Computed values

According to SevenNet-0+D3(BJ) (machine-learned potential), TiSiN₂O (space group Cc, No. 9) has a volume of 14 Å³ per atom.
According to PBEsol, GdYGe2 (space group Amm2) has an electronic density of states near the Fermi level (within about 0.2 eV) of 0.571 states/eV per atom, a mean Fermi velocity ⟨v_F⟩ of 4.006 10⁵ m/s, a spin polarization near E_F of -12.57 % and a largest on-site spin moment of 6.999 Bohr magnetons.